{"formula": "In2PAs", "sg": "R-3m", "xc": "r2SCAN", "formation energy [eV/atom]": -0.23}
{"formula": "In6PSb4As", "sg": "No. 5", "xc": "PBEsol", "formation energy [eV/atom]": -0.10}
{"formula": "Hf6W3PdAu2", "sg": "Cmmm", "xc": "r2SCAN", "formation energy [eV/atom]": -0.30}
{"formula": "CaF2", "sg": "Pnma", "lab value": "CaF2 (Fm-3m): formation enthalpy = -290.3 kcal/mol", "xc": "LDA", "remark": "doubtful: it includes the strain energy of another functional's geometry", "formation energy [eV/atom]": -4.16}
{"formula": "HfZr2Co3Zn3In3", "sg": "Imm2", "xc": "PBEsol", "formation energy [eV/atom]": -0.22}
{"formula": "Mg3Zr4Al", "sg": "P4/mmm", "xc": "PBEsol", "formation energy [eV/atom]": 0.00}
{"formula": "Hf4Nb4ZnIn", "sg": "No. 65", "xc": "PBEsol", "formation energy [eV/atom]": -0.11}
{"formula": "RbCdP", "sg": "No. 194", "xc": "PET-OMat-S (machine-learned potential)", "formation energy [eV/atom]": -0.33}
{"formula": "KNa2P", "sg": "No. 59", "xc": "PET-OMAD-S (machine-learned potential)", "formation energy [eV/atom]": -0.28}
{"formula": "Cd3MgS2Te2", "sg": "No. 160", "xc": "PBEsol", "formation energy [eV/atom]": -0.60}
{"formula": "In4Ga2P5As", "sg": "No. 156", "xc": "PBEsol", "formation energy [eV/atom]": -0.23}
{"formula": "ScAuZn2", "sg": "No. 225", "xc": "optB86b-vdW", "remark": "doubtful: it includes the strain energy of another functional's geometry", "formation energy [eV/atom]": -0.48}
{"formula": "SiP", "sg": "No. 186", "lab value": "SiP (Cmc21): formation enthalpy = -62 kJ/mol (298 K, relative to white phosphorus)", "xc": "HSE06+D3(BJ)", "formation energy [eV/atom]": 0.05}
{"formula": "Ru5Pt", "sg": "No. 187", "xc": "OFR2", "formation energy [eV/atom]": 0.01}
{"formula": "AgGaGeSe4", "sg": "No. 82", "xc": "r2SCAN", "formation energy [eV/atom]": -0.45}
{"formula": "TiAlC2", "sg": "No. 123", "xc": "RPA@r2SCAN", "formation energy [eV/atom]": -0.14}